Simulation summary

r2SCAN+rVV10 gives cubic PbSe(111)/high-temperature hexagonal BaAl₂O₄(0001) a work of separation of 0.937 J/m², a shortest distance across of 2.41 Å and an interface dipole of -0.00898 eV. r2SCAN+rVV10 predicts that a film of Tl(0001) on InTaO₄(010) (wolframite structure) has a spacing of 2.38 Å.